First-principles data

Q: What does r2SCAN+rVV10 give for As2 Cd1 (P41212)?
A: The distance between nearest arsenic atoms is 2.40 angstrom and the Cd–As nearest-neighbor distance is 2.62 angstrom.